YSbSe (space group I4/mmm), (112) surface / r²SCAN+rVV10 / surface energy 0.7 J/m²
B11 TiCu (001) surface / DFT (PBE) / surface energy 1.7 J/m²
CsNi₂S₂ (001) surface (space group I4/mmm, No. 139) / DFT (PBE) / surface energy 0.2 J/m²
CaZnSi (0001) surface (space group P-6m2, No. 187), another cut of the same face / r2SCAN meta-GGA / surface energy 1.2 J/m²
Bi₂NF₃ (110) surface (space group P-4m2, No. 115) / r²SCAN+rVV10 (remark: perhaps lowered by a distortion) / surface energy 0.3 J/m²
PbTi₂SnO₆ (11-20) surface (space group R-3, No. 148) / r²SCAN+rVV10 / surface energy 0.8 J/m²
scheelite-type hafnium(IV) silicate (001) surface (space group I4₁/a, No. 88) / r²SCAN+rVV10 / surface energy 1.4 J/m²
RbPt₂Ge₂ (001) surface (space group Fmmm, No. 69), another cut of the same face / DFT (PBE) / surface energy 0.4 J/m²
TbNiSi₂ (131) surface (space group Cmcm, No. 63), non-spin-polarized / r2SCAN meta-GGA / surface energy 1.5 J/m²
Mo₅SiSb₂ (321) surface (space group I4/mcm, No. 140) / r2SCAN meta-GGA / surface energy 1.1 J/m²
Ba2RhTaO6 (space group P4/mmm), (110) surface / r2SCAN meta-GGA / surface energy 1.3 J/m²
NaNi2P2 (space group I4/mmm), (101) surface, no spin / DFT (PBE) / surface energy 0.7 J/m²
Pd8P (space group P4/nmm), (100) surface / r2SCAN meta-GGA / surface energy 1.6 J/m²
RaSrSbH (001) surface (space group P4/nmm, No. 129) / r²SCAN+rVV10 / surface energy 0.3 J/m²
LiMgRuGe (111) surface (space group F-43m, No. 216) / r2SCAN meta-GGA / surface energy 0.8 J/m²
BaPtSi₃ (100) surface (space group I4mm, No. 107) / DFT (PBE) / surface energy 0.8 J/m²